Calculated properties

| Crystal | Symmetry | Functional | Average volume per atom [A^3/atom] |
|---|---|---|---|
| Ga2Al2B3P7 | I-4m2 | PET-OMAD-S (machine-learned potential) | 16.2 |
| SnGe2Si2 | R3m | r²SCAN | 24.0 |